formula & case & method & remark & molecular adsorption energy (negative if bound) [eV] \\
\hline
methylated amorphous SiO$_2$ with 2.8 Si-CH$_3$/nm² and 1.4 OH/nm² (model of SiOCH) & bis(ethylcyclopentadienyl)ruthenium adsorbed, surface cell area 1.45 nm² & rev-vdW-DF2//r²SCAN+rVV10 & not checked against measurements; one patch of a glass that a learned potential made; the slab may have a lower form & -0.77 \\
clean W(110) & MoCl5 adsorbed on a full inhibitor layer of trimethoxy(phenyl)silane (bound by SiPh(OMe)3 → SiC9H13O3* + ½ H2; 1.3 per nm²), less one molecule per cell,, surface cell area 1.48 nm² & optB88-vdW//r²SCAN+rVV10 & not checked against measurements & -6.19 \\